DFT results

P GB diffusion in fcc Cu (along the Σ3(111)[1-10] STGB) by r2SCAN (remark: this method missed its lab check) → energy of the substitutional P above the most stable state of P there 0.00 eV, energy of the pair of substitutional P and a vacancy on Cu sites above the most stable state of P there 0.89 eV, energy of the P interstitial or interstitialcy above the most stable state of P there 2.25 eV